Crystal	System	Method	Remark	Core-level O 1s binding energy (from the vacuum level of the adsorbate-free surface, calibrated to one measured line) [eV]	Core-level O 1s binding-energy shift (relative to the substrate's own line) [eV]	Initial-state part of the O 1s shift (relative to the substrate's own line) [eV]	Final-state (screening) part of the O 1s shift (relative to the substrate's own line) [eV]
α-cristobalite SiO2(101) slab terminated by 2.4 Me3SiO and 2.4 OH groups per nm² of surface	O atom (in OH; bonded to H, and to C of the surface; accepting an H bond from O, donating an H bond to O) of reacted H2O2 (split into CH4O (with CH3 from the slab, with no bond to the surface) and OH (on Si)), surface concentration Γ = 0.61 nm⁻²	r²SCAN ΔSCF on r²SCAN+rVV10 geometries	its lab check passed, but had no case like this; one of several forms of this termination; other products may be lower	537.60	0.33	-0.10	0.43